{"compound": "CuAgLiTe2", "space_group": "C2/m", "method": "DFT (PBE)", "average DOS within approximately ±0.2 eV of the Fermi level [states/eV per atom]": 0.355}
{"compound": "FeSeS", "space_group": "Pmn21", "system": "-2.4% biaxial strain in the (100) plane", "method": "DFT (PBEsol)", "total energy per atom referenced to zero strain [meV per atom]": 19.06, "average in-plane normal stress (+ tensile, − compressive) [GPa]": -8.914}
{"compound": "RuFeP", "space_group": "Amm2", "method": "MACE-MPA-0 (machine-learned potential)", "mean atomic volume [Å^3/atom]": 12.5}
{"compound": "CrZrN2", "space_group": "P-6m2", "method": "revPBE", "remark": "not the ground state", "average DOS within approximately ±0.2 eV of the Fermi level [states/eV per atom]": 0.438, "average Fermi velocity [10⁵ m/s]": 4.110, "spin polarization P close to the Fermi level [%]": 20.11, "maximum spin magnetic moment on a single atom [μ_B]": 2.485}
{"compound": "Mn3NiLi2O8", "space_group": "R-3m", "system": "-0.5% biaxial strain in the (0001) plane", "method": "HSE06 hybrid DFT", "remark": "not the ground state; doubtful: it includes the strain energy of another functional's geometry", "total energy per atom referenced to zero strain [meV per atom]": -1.850}
{"compound": "MnReYbSb2", "space_group": "P3m1", "system": "+1.5% uniaxial strain along [0001]", "method": "DFT (PBE)", "average lateral strain [%]": -0.604}
{"compound": "TaTi2VSi4", "space_group": "Pmmm", "system": "-1.2% biaxial strain in the (001) plane", "method": "DFT (PBE)", "longest Si–neighbour distance in the first coordination sphere [Å]": 2.931, "out-of-plane strain normal to (001) [%]": 1.223}
{"compound": "Na2AgBi3S6", "space_group": "C2/m", "method": "PET-MAD-S 1.6 (machine-learned potential)", "enthalpy of formation [eV/atom]": -0.72}